Simulation summary

Crystal, Space group, System, Functional, Remark, Energy of formation [eV/atom]
LaCoGe2Si, "I4mm, tetragonal", -, hybrid DFT (HSE06), doubtful: it includes the strain energy of another functional's geometry, -0.54
SrLaAu4Sn4, P4mm, 1 + 1 superlattice, DFT (PBEsol), -, -0.64
Ta4VW, "Pmmm, orthorhombic", 2/2 SL, PET-OMAD-S (machine-learned potential), -, -0.02
Ni3Cu, "C2/m, monoclinic", -, TM, doubtful: it includes the strain energy of another functional's geometry, 0.03